Computed values

band alignment in G0W0 (on r2SCAN's bands) gives the (102) face of defect chalcopyrite HgGa2S4 (remark: from the mean of two faces 0.3 eV apart) a G0W0 ionization potential of 7.63 eV and an EA (G0W0) of 4.60 eV. r2SCAN meta-GGA gives PbSn7 intermetallic (P-43m, no. 215) a mass density of 5.96 g/cm3, an energy above the convex hull of competing phases of 36 meV/atom, an E_coh of 3.17 eV per atom and a D(EF) of 0.05 per eV per atom. r2SCAN+rVV10 predicts that SrPd3Cu2 intermetallic (P6/mmm, no. 191) has an elastic shear modulus of 53 GPa and a Young's modulus of 139 GPa. r2SCAN meta-GGA gives Ca5InAl5 intermetallic (P-6m2, no. 187) a bulk modulus B0 of 44 GPa. r2SCAN+rVV10 predicts that the (100) face of strontium copper fluoride Sr2CuF6 (Cmce, no. 64) has a semi-local DFT electron affinity (EA) of 5.32 eV and a semi-local DFT ionization potential (IP) of 7.89 eV. GGA-PBEsol predicts that the (11-21) face of WCo intermetallic (P6_3/mmc, no. 194) (spin polarisation off) has a surface energy of 3.70 J m⁻². a search for hops corrected in HSE06 (with a learned potential, which alone relaxed some or all structures) predicts that the zinc cobalt iron oxide ZnCoFe4O8 (F-43m, no. 216) (remark: here with no correction for the supercell's size) has a V_O hopping barrier E_mig for the easiest percolating pathway at the HSE06 level of 1.23 eV. r2SCAN+rVV10 predicts that La2AsS (R-3m, no. 166) has a total magnetic moment per atom of 0.00 μB/atom.